DFT results

Compound & Theory & Remark & Result \\
\hline
monoclinic NbSb$_{2}$(001)/hexagonal AlN(10$\bar{1}$0), lattice match 2 & r2SCAN+rVV10 & this method failed a lab check: work of separation & W$_{sep}$ 2.68 J m-2 \\
cubic CdSe(110)/post-perovskite CaPtO$_{3}$(110) & r2SCAN+rVV10 & - & W$_{sep}$ 1.08 J m-2; minimum distance across the interface d$_{min}$ 2.12 angstrom; interface dipole potential -0.506 eV \\